Computed values

crystal & space group & case & method & remark & γ_surf [J m-2] \\
\hline
Sr2Ag2NiO2Se2 & I4/mmm & (100) surface, 4.0 Å film & DFT-PBEsol & - & 0.80 \\
As2BaMg2 & I4/mmm & (100)-oriented surface, 4.3 Å thick & DFT (r2SCAN) & - & 0.63 \\
Al3Co2Nb & P4/mmm & (110)-oriented surface, 4.0 Å thick & MS-PBEl & doubtful: it includes the strain energy of another functional's geometry & 2.22 \\
AlCa6Zn & I4/mmm & (100)-oriented surface, 10.5 Å thick & HSEsol & doubtful: it includes the strain energy of another functional's geometry & 0.58 \\
Pd3Pt5 & P4/mmm & (110)-oriented surface, 5.9 Å thick & EAM (force field) & - & 2.05 \\
lanthanum indium oxide (LaInO3) & P21/m & (010)-oriented surface, 8.2 Å thick & DFT-PBEsol & - & 0.88 \\
NiPdSnTi & F-43m & (110)-oriented surface, 4.4 Å thick & DFT (r2SCAN) & - & 1.33 \\
cubic double perovskite barium yttrium niobate & - & (110)-oriented surface, 8.9 Å thick & DFT-PBEsol & - & 1.33 \\
AlIrNiY2 & Imm2 & (100)-oriented surface, 6.2 Å thick & SevenNet-0 (machine-learned potential) & - & 1.24 \\
GaMg4Zn & P4/mmm & (110)-oriented surface, 6.9 Å thick & DFT-PBEsol & - & 0.78 \\
CaRuY2 & P4/mmm & (110)-oriented surface, 12.0 Å thick & DFT (LDA) & doubtful: it includes the strain energy of another functional's geometry & 1.04 \\
Fe2MnNi2Pt & P4mm & (110)-oriented surface, 3.7 Å thick & DFT (r2SCAN) & not the ground state; doubtful: it includes the strain energy of another functional's geometry & 2.10 \\